First-principles data

Calculations on vanadium (V, which isn't a vacancy) on Ti's site in rutile TiO2 (P42/mnm) (net spin 0 μB at charge +1 and 1 μB at charge 0) with r²SCAN + one-dimensional multiphonon theory with HSE06 coupling (remark: depends on the cell's size; from an extrapolated curve; other routes probably dominate; such values missed their lab check badly, and real capture can be far faster) yield a direct non-radiative multiphonon capture cross-section for electrons at 300 K, defect initially in charge state +1 of 3.1e-16 cm². With HSE06 + one-dimensional multiphonon theory, we obtain for Cr at the Mg position (CrMg) in periclase (magnesium oxide) (spin state with total moment 3 μB for defect charge +1 and 4 μB for defect charge 0) (remark: from an extrapolated curve; such values missed their lab check badly, and real capture can be far faster) a direct non-radiative multiphonon capture cross-section for electrons at 300 K, defect initially in charge state +1 of 1.8e-14 cm², a direct non-radiative multiphonon capture cross-section for electrons at 150 K, defect initially in charge state +1 of 3.5e-14 cm², a direct non-radiative multiphonon capture cross-section for electrons at 450 K, defect initially in charge state +1 of 1.2e-14 cm², an electron trapping coefficient at 300 K via direct multiphonon emission, trap charge state +1 prior to capture of 3.4e-07 cm³/s and a local Arrhenius activation energy of the electron-capture cross-section σn at about 300 K, trap charge +1 before capture of -0.03 eV. Calculations on La at the Hf position complexed with C at the O position (LaHf–CO) in monoclinic hafnium oxide (at the O site with 4 Hf neighbors (average distance 2.20 Å), spin moment 0 μB in the -1 charge state and 1 μB in the -2 charge state, with the -2 charge state in a metastable structure) with r²SCAN + one-dimensional multiphonon theory with HSE06 coupling (remark: a lower electronic state was found; such values missed their lab check badly, and real capture can be far faster) yield a direct non-radiative multiphonon capture cross-section for electrons at 300 K, defect initially in charge state -1 of 8.2e-19 cm². Calculations on B on N's site in BN (F-43m) (net spin 1 μB at charge +1 and 2 μB at charge 0) with r²SCAN + one-dimensional multiphonon theory with HSE06 coupling (remark: the spin is unsure; from an extrapolated curve; such values missed their lab check badly, and real capture can be far faster) yield a direct non-radiative multiphonon capture cross-section for holes at 300 K, defect initially in charge state 0 of 2e-14 cm². Calculations on Ag on Ga's site in zinc-blende GaP (F-43m) (net spin 1 μB at charge -1 and 0 μB at charge -2) with HISS + one-dimensional multiphonon theory with HSE06 coupling (remark: from an extrapolated curve; other routes probably dominate; such values missed their lab check badly, and real capture can be far faster) yield a direct non-radiative multiphonon capture cross-section for holes at 300 K, defect initially in charge state -2 of 2.9e-24 cm². Calculations on a Ga monovacancy complexed with Cd at the Ga position (VGa–CdGa) in wurtzite gallium nitride (total spin moment of 0 μB in the 0 charge state and 1 μB in the -1 charge state, with a metastable structure in the -1 charge state) with DD-r²SCAN + one-dimensional multiphonon theory with HSE06 coupling (remark: the same atoms are lower as another defect; a lower electronic state was found; depends on where the coupling is taken; such values missed their lab check badly, and real capture can be far faster) yield a direct non-radiative multiphonon capture cross-section for electrons at 300 K, defect initially in charge state 0 of 2.7e-17 cm². Calculations on Ta at the Zr position (TaZr) in monoclinic zirconia (spin state with total moment 0 μB for defect charge +1 and 1 μB for defect charge 0) with DD-r²SCAN + one-dimensional multiphonon theory with HSE06 coupling (remark: from an extrapolated curve; near or past the s-wave limit, so it only shows fast capture; such values missed their lab check badly, and real capture can be far faster) yield a direct non-radiative multiphonon capture cross-section for electrons at 300 K, defect initially in charge state +1 of 3.6e-13 cm². Calculations on Cd on Ti's site in tetragonal SrTiO3 (I4/mcm) (net spin 1 μB at charge -1 and 0 μB at charge -2) with HISS + one-dimensional multiphonon theory with HSE06 coupling (remark: one charge is never the lowest (negative U); depends on the cell's size; may include a distortion of the host itself; from an extrapolated curve; other routes probably dominate; such values missed their lab check badly, and real capture can be far faster) yield a direct non-radiative multiphonon capture cross-section for holes at 300 K, defect initially in charge state -2 of 1.6e-16 cm².